First-principles data

An interstitial molybdenum atom in zinc-blende CdS (F-43m, #216) was studied in r2SCAN, where its nearest-neighbour Mo–S distance, charge state +4 equals 2.33 Å, its nearest-neighbour Mo–S distance, charge state +3 equals 2.63 Å, its nearest-neighbour Mo–S distance, charge state +2 equals 2.62 Å and its nearest-neighbour Mo–S distance, charge state +1 equals 2.51 Å.